Simulation summary

1. monoclinic K$_2$Te$_2$O$_5$ in P2$_1$/c, monoclinic: DFT (r2SCAN) formation energy -1.49 eV/atom